DFT results

r2SCAN on r2SCAN+rVV10 geometries predicts that the reaction Si-N + H2 → Si-H + H-N of one molecule with one Si-N bond in non-crystalline Si2N2O (one representative scissile bond of 1.73 Å making angles of 86° and 119° at N, first shells: 1 O and 3 N around the attacked Si, 3 Si around the leaving N) (remark: the same calculation in r2SCAN+rVV10 missed its lab check on reaction energies; a learned potential made the glass; the attacked bond doesn't fully break) has an energy of the product minus that of the free molecule plus the empty glass of 1.84 eV.
LAK ΔSCF on r2SCAN geometries predicts that an O atom (of a hydroxyl; neighbours Zn at 1.97 Å (which has 4 O), Zn at 2.05 Å (4 O), In at 2.22 Å (5 O); H at 0.984 Å; 0.98 Å from the defect) at an O vacancy holding two H (charge +2; as one H on metal and a hydroxyl; the missing O was bonded to 3 Ga; nearest metals Ga at 1.6 Å, Ga at 2.1 Å, Ga at 2.7 Å, Ga at 2.9 Å and In at 3.4 Å) in amorphous InGaZnO4 generated with a cooling rate of 3 K/ps (remark: a learned potential made the glass; includes a lasting rearrangement of the glass; without the cell's charged background, about 0.2 eV higher per unit of positive charge) has a XPS chemical shift ΔEb of the O 1s level relative to its mean in the defect-free film of 1.38 eV.